Computed values

| Compound | Symmetry | System | Theory | Smallest vertical quasi-particle gap at the G₀W₀ level with an r²SCAN reference [eV] | Smallest vertical gap minus band gap by single-shot GW on r2SCAN orbitals [eV] |
|---|---|---|---|---|---|
| BiAlTe | Pnma | start: r²SCAN | G0W0 from r2SCAN | 1.73 | 0.05 |